Simulation summary

formula & space group & system & method & remark & result \\
\hline
Al(CH3)Cl2 adsorbed on Al/Co-terminated CoAl(110) & - & - & detailed balance with unit sticking on r2SCAN+rVV10//rev-vdW-DF2 & the same calculation in rev-vdW-DF2 missed its lab check on binding energies; some starts fell apart, so it may be short-lived; the slab's lower magnetic state isn't used & log10 of the desorption rate constant in s⁻¹ (200 °C) -2.5; log10 of the desorption rate constant in s⁻¹ (300 °C) 0.8; log10 of the desorption rate constant in s⁻¹ (400 °C) 3.1 \\
Se vacancy in freestanding monolayer 1T-ZrSe2 & - & - & rev-vdW-DF2 & a shallow level, mostly set by the cell's size; depends on the cell's size; such values missed their lab check & transition level above valence band (+2/+1) 0.06 eV; transition level below conduction band (+2/+1) 0.40 eV; transition level relative to the vacuum level (+2/+1) -5.70 eV; transition level above valence band (+1/0) 0.31 eV; transition level below conduction band (+1/0) 0.15 eV; transition level relative to the vacuum level (+1/0) -5.45 eV \\
gaseous Ti(NH2)2(NMe2) & - & name: diamido(dimethylamido)titanium & ωB97M-V//ωB97X-D3(BJ) & not checked against measurements; a ground state's spin is unsure; spin-contaminated; the ion is at best metastable & adiabatic electron affinity -0.08 eV; anion vertical detachment energy 0.25 eV \\
aqueous cleavage of the In-O bond of In(OH)2(H2O)-OSi(OH)3 (a cluster model of a silicate of In) by water & - & 3 further explicit waters, in pure water, hydrolysis & PBE0-D3(BJ)/SMD//B3LYP-D4 & this method missed its lab check; includes the metal's uptake of water; the metal may hold too few waters; forms with a further bridge, which can be much lower, were left out & Gibbs energy of the reactant complex relative to the separated reactants (25 °C) -26.7 kJ/mol; Gibbs energy of the transition state relative to the separated reactants (In-O breaks, 25 °C) 5.0 kJ/mol; Gibbs energy of the product complex relative to the separated reactants (25 °C) -15.4 kJ/mol \\
clean AlN(10-10) & - & reaction SiH4(g) → SiH3* + H* (dissociative adsorption; SiH3 goes to the N atom and H to the Al atom) at two bonded surface atoms (bare Al and bare N), 1.23 nm² cell & r2SCAN+rVV10 & - & length of the new Si-N bond in the product 1.72 Å; length of the new H-Al bond in the product 1.61 Å \\
amorphous InGaZnO4 of low density (5.24 g/cm³) & - & 10 O atoms (those within 4 Å of the defect) at an O vacancy (charge 0; the missing O was bonded to 1 In, 1 Ga and 1 Zn; nearest metals Ga at 1.4 Å, Zn at 1.8 Å, In at 2.2 Å, Zn at 3.0 Å and In at 3.5 Å) & r²SCAN & not checked against measurements; a learned potential made the glass & mean initial-state O 1s binding-energy shift (relative to the same atoms without the defect) -0.05 eV \\
monoclinic HfZrO4 (hafnium zirconium oxide) & Pc & W substituting for Hf paired with F substituting for O, an ordered alloy, in its lowest form at each charge & HSE06 & the supercell may bias an open shell's anisotropy; not checked against measurements & slope of the formation energy with tensile biaxial strain in the (001) plane (charge +1, Fermi level at the valence band top) 35 meV/%; slope of the formation energy with tensile strain under uniaxial stress along [100] (charge +1, Fermi level at the valence band top) -1 meV/% \\
isolated neutral Zn–Sr atom pair & - & lowest electronic state found & scalar-relativistic r2SCAN & - & highest occupied orbital energy (1.2 Å apart) -3.31 eV; highest occupied orbital energy (1.3 Å apart) -3.26 eV; highest occupied orbital energy (1.4 Å apart) -3.17 eV; highest occupied orbital energy (1.5 Å apart) -3.07 eV; highest occupied orbital energy (1.6 Å apart) -2.95 eV; highest occupied orbital energy (1.8 Å apart) -2.68 eV \\
trigonal V2N (vanadium nitride) & P-31m & Co in an interstitial position & RPBE on r2SCAN geometries & not checked against measurements & solution energy (against bulk Co) 3.23 eV \\
C40 NbSi2 & P6422 & - & rev-vdW-DF2 & - & shortest Nb-Nb distance 3.261 Å; shortest Nb-Si distance 2.620 Å; shortest Si-Si distance 2.572 Å \\
β-Si3N4 & - & C in an interstitial position, charge +1, spin 1/2, about C1 symmetry, nucleus: N with 3 Si at 1.71 to 1.73 Å, 2.77 Å from the atom with the most spin & HSE06 & - & principal ¹⁴N hyperfine value (smallest in size) 4.88 MHz; principal ¹⁴N hyperfine value (middle in size) 4.94 MHz; principal ¹⁴N hyperfine value (largest in size) 8.64 MHz; core-polarization part of the isotropic ¹⁴N hyperfine coupling -0.99 MHz \\
transition structure for the gas-phase addition of CH3CH2SH to the OSiH2OSiH2OSiH2 ring to form CH3CH2SSiH2OSiH2OSiH2OH & - & singlet path; second reactant: a molecular model of a siloxane ring of three Si; surface modeled: silica & ωB97X-D3(BJ) & - & magnitude of the imaginary frequency 421 cm-1; total Hirshfeld charge on the first reactant's atoms 0.00 e \\